With HSE06 hybrid DFT, we obtain for Nb2MoO8 in Cmm2 (at 5 GPa) a theoretical minimum direct band gap of 2.952 eV and a harmonic average of the effective mass of holes over crystal directions of 2.117 m_0. With HSE06 hybrid DFT, we obtain for Cd5S4Se in I4/m (+2% uniaxial strain along [001]) a theoretical minimum direct band gap of 1.261 eV and a median optical excitation energy of 5.322 eV.